Simulation summary

GeSnC (space group P-3m1, trigonal) by optB88-vdW -> density of states within about 0.2 eV of the Fermi energy 0.114 states/eV per atom
copper(II) sulfide (space group F-43m, cubic) by WC -> density of states within about 0.2 eV of the Fermi energy 0.814 states/eV per atom, mean Fermi speed 4.983 10⁵ m/s
Ca2HfTi3Ir4 (space group C222, orthorhombic), cell parameters taken from Ca2HfZr3Ir4 by vdW-DF-cx -> density of states within about 0.2 eV of the Fermi energy 0.884 states/eV per atom
Fe5Al3 (space group Cmmm, orthorhombic), [001] axis strained uniaxially by +1.5% by WC -> density of states within about 0.2 eV of the Fermi energy 0.943 states/eV per atom, near-EF spin polarization -33.24 %, largest on-site spin moment 1.991 Bohr magnetons
SrAu2Ga2 (space group P4/nmm, tetragonal), under 4 GPa pressure by MS-PBEl -> density of states within about 0.2 eV of the Fermi energy 0.411 states/eV per atom
FeCo3Ni (space group P21/m), on the lattice of FeCo3Pt by r2SCAN -> density of states within about 0.2 eV of the Fermi energy 0.816 states/eV per atom, near-EF spin polarization -71.19 %, largest on-site spin moment 3.109 Bohr magnetons
TiFeSi (space group P63/mmc) by SCAN+rVV10 -> density of states within about 0.2 eV of the Fermi energy 0.753 states/eV per atom
rock-salt YAs (space group Fm-3m), on the lattice of NpAs by r2SCAN -> density of states within about 0.2 eV of the Fermi energy 0.072 states/eV per atom
Nb8Cu (space group I4/mmm, tetragonal) by r2SCAN+D3(BJ)-ATM -> density of states within about 0.2 eV of the Fermi energy 0.985 states/eV per atom
FeCo3N (space group Pm-3m, cubic), [110] axis strained uniaxially by +2.4% by HSE06 -> density of states within about 0.2 eV of the Fermi energy 0.095 states/eV per atom, near-EF spin polarization -32.86 %, largest on-site spin moment 3.408 Bohr magnetons
PdNi2Cd (space group P4/mmm, tetragonal) by PBEsol -> density of states within about 0.2 eV of the Fermi energy 1.062 states/eV per atom, mean Fermi speed 2.898 10⁵ m/s, near-EF spin polarization -48.32 %, modulus of rigidity (Hill average) 56.75 GPa, Young's modulus E in the Hill approximation 153.1 GPa, C11 218.2 GPa
HfFe4Zr (space group F-43m, cubic), cell parameters taken from HfFe4Pd by LAK -> density of states within about 0.2 eV of the Fermi energy 0.512 states/eV per atom, near-EF spin polarization 13.58 %, largest on-site spin moment 2.432 Bohr magnetons
WRh2Co (space group Cmcm, orthorhombic) by PBEsol -> density of states within about 0.2 eV of the Fermi energy 0.863 states/eV per atom
CaFeGe2 (space group Cmcm, orthorhombic) by LDA -> density of states within about 0.2 eV of the Fermi energy 0.884 states/eV per atom, largest on-site spin moment 1.577 Bohr magnetons
Ti5Pb4 (space group I4/mmm) by BEEF-vdW -> density of states within about 0.2 eV of the Fermi energy 0.929 states/eV per atom, near-EF spin polarization -9.11 %, largest on-site spin moment 0.433 Bohr magnetons
Ir2AgZn5 (space group I4/mmm, tetragonal), [100] axis strained uniaxially by +1% by LDA -> density of states within about 0.2 eV of the Fermi energy 0.416 states/eV per atom
MnIrCoGe (space group F-43m, cubic) by LDA -> density of states within about 0.2 eV of the Fermi energy 0.370 states/eV per atom, mean Fermi speed 4.390 10⁵ m/s, near-EF spin polarization 37.12 %, largest on-site spin moment 3.112 Bohr magnetons
Ba2FePbS6 (space group P4/mmm, tetragonal) by LDA -> density of states within about 0.2 eV of the Fermi energy 0.733 states/eV per atom, near-EF spin polarization -21.07 %, largest on-site spin moment 2.428 Bohr magnetons
1T-vanadium disulfide (space group P-3m1, trigonal) by rev-vdW-DF2 -> density of states within about 0.2 eV of the Fermi energy 0.726 states/eV per atom, mean Fermi speed 3.165 10⁵ m/s
Pt5GaAs (space group P4/mmm) by PBEsol -> density of states within about 0.2 eV of the Fermi energy 0.164 states/eV per atom
Ga2B3NAs4 (space group R3m, rhombohedral), cell parameters taken from Ga2B3NP4 by r2SCAN-L -> density of states within about 0.2 eV of the Fermi energy 0.099 states/eV per atom
Sc4S3 (space group Cmmm, orthorhombic), (001) plane strained biaxially by -4.5%, remaining dimensions unchanged by r2SCAN -> density of states within about 0.2 eV of the Fermi energy 0.439 states/eV per atom, energy difference ΔE with respect to the unstrained lattice 61.51 meV atom⁻¹, average in-plane stress (tensile positive) -12.44 GPa
Ti3Ni2Cu (space group P-3m1, trigonal) by r2SCAN+rVV10 -> density of states within about 0.2 eV of the Fermi energy 1.176 states/eV per atom
TiV2S6 (space group P-31m, trigonal) by LDA -> density of states within about 0.2 eV of the Fermi energy 0.681 states/eV per atom, near-EF spin polarization 14.82 %, largest on-site spin moment 0.460 Bohr magnetons
SiMnSe4 (space group C2/m), -1% biaxial strain in the (100) plane by HSE06 -> density of states within about 0.2 eV of the Fermi energy 0.100 states/eV per atom, near-EF spin polarization 76.83 %, largest on-site spin moment 3.681 Bohr magnetons
Hf2MnFeIr2Al2 (space group P-4m2, tetragonal) by r2SCAN+rVV10 -> density of states within about 0.2 eV of the Fermi energy 0.431 states/eV per atom, near-EF spin polarization 26.80 %, largest on-site spin moment 3.852 Bohr magnetons
CeNi2In (space group Fm-3m) by PBEsol (remark: doubtful) -> density of states within about 0.2 eV of the Fermi energy 1.338 states/eV per atom
Nb2Ti4Ta3 (space group P-3m1, trigonal), cell parameters taken from Nb2Ti4Mo3 by MS-PBEl -> density of states within about 0.2 eV of the Fermi energy 1.582 states/eV per atom
Ta3Nb (space group Cmcm, orthorhombic), [001]–[100] shear strain: +1.12% by PBEsol -> density of states within about 0.2 eV of the Fermi energy 1.327 states/eV per atom, energy difference ΔE with respect to the unstrained lattice 0.452 meV atom⁻¹, shear component of the stress tensor 0.729 GPa
Ga2STe2 (space group R-3m, rhombohedral) by rev-vdW-DF2 -> density of states within about 0.2 eV of the Fermi energy 0.411 states/eV per atom
ZrNb2Ti3Ge2Si (space group Amm2, orthorhombic), +2.4% (010) biaxial strain by vdW-DF-cx -> density of states within about 0.2 eV of the Fermi energy 0.349 states/eV per atom
HfNbF6 (space group Fm-3m, cubic) by WC (remark: doubtful: a missing or small moment may come from starting with too little spin, or none) -> density of states within about 0.2 eV of the Fermi energy 1.197 states/eV per atom, modulus of rigidity (Hill average) 27.26 GPa, Young's modulus E in the Hill approximation 75.10 GPa, C11 276.2 GPa, C12 15.29 GPa, C44 1.04 GPa